Q: What does optPBE-vdW give for trigonal Ba2BrClH2O2 (P3m1, #156) (superlattice with 1/1 periodicity)?
A: The conduction-band effective mass is 0.41 m0.